Computed values

| formula | system | theory | remark | result |
|---|---|---|---|---|
| defect complex of an oxygen vacancy and an added sulfur atom near the a-Al2O3/a-InGa3Zn2O8 heterointerface | at a depth of 0.3 Å in amorphous InGa3Zn2O8 from interface 1 | DFT (r2SCAN) | one site in one model; includes a wider rearrangement of the stack; a lower structure may be missing; not checked against measurements | binding energy of S relative to a free S atom (positive if bound), charge state +2 before and after binding 1.75 eV; detachment energy of sulfur as a free atom when the Fermi level lies at midgap of amorphous InGa3Zn2O8 2.09 eV; S binding energy with E_F at the conduction band edge of a-InGa3Zn2O8 (free-atom reference, positive = bound) 3.80 eV |
| an O vacancy with added S near the interface of amorphous Al2O3 on amorphous In3GaZn2O8 | 0.4 Å into the amorphous In3GaZn2O8 from interface 1 | HISS | one site in one model; a lower structure may be missing; not checked against measurements | S binding energy with E_F at the conduction band edge of a-In3GaZn2O8 (free-atom reference, positive = bound) 3.44 eV |
| defect complex of an oxygen vacancy and an added sulfur atom near the a-HfO2/a-In3GaZn2O8 heterointerface | at a depth of 0.1 Å in amorphous HfO2 from interface 1 | HISS | one site in one model; not checked against measurements | binding energy of S relative to a free S atom (positive if bound), charge state 0 before and after binding 4.94 eV |
| defect complex of an oxygen vacancy and an added sulfur atom near the a-Al2O3/a-InGaZnO4 heterointerface | at a depth of 5.1 Å in amorphous Al2O3 from interface 1 | hybrid DFT (HSE06) | one site in one model; a nearby site is lower; a lower state of another sort isn't counted; a lower structure may be missing; includes a wider rearrangement of the stack; not checked against measurements | binding energy of S relative to a free S atom (positive if bound), Fermi level at the VBM of amorphous InGaZnO4 5.11 eV; detachment energy of sulfur as a free atom when the Fermi level lies at midgap of amorphous InGaZnO4 2.49 eV |
| an O vacancy with added S near the interface of amorphous Al2O3 on amorphous InGaZn4O7 | 0.2 Å into the amorphous Al2O3 from interface 1 | hybrid DFT (HSE06) | one site in one model; a nearby site is lower; a lower state of another sort isn't counted; not checked against measurements | binding energy of S relative to a free S atom (positive if bound), charge state +1 before and after binding 3.09 eV |
| defect complex of an oxygen vacancy and an added sulfur atom near the a-HfO2/a-InGaZnO4 heterointerface | at a depth of 0.8 Å in amorphous InGaZnO4 from interface 1 | HISS | one site in one model; a nearby site is lower; a lower state of another sort isn't counted; includes a wider rearrangement of the stack; a lower structure may be missing; not checked against measurements | binding energy of S relative to a free S atom (positive if bound), charge state +2 before and after binding 2.49 eV; S binding energy with E_F at the conduction band edge of a-InGaZnO4 (free-atom reference, positive = bound) 3.14 eV |
| defect complex of an oxygen vacancy and an added sulfur atom near the a-SiO2/a-InGaZnO4 heterointerface | at a depth of 0.8 Å in amorphous InGaZnO4 from interface 1 | DFT (r2SCAN) | one site in one model; a lower structure may be missing; includes a wider rearrangement of the stack; an unsure charge correction; not checked against measurements | binding energy of S relative to a free S atom (positive if bound), Fermi level at the VBM of amorphous InGaZnO4 3.99 eV; detachment energy of sulfur as a free atom when the Fermi level lies at midgap of amorphous InGaZnO4 2.48 eV |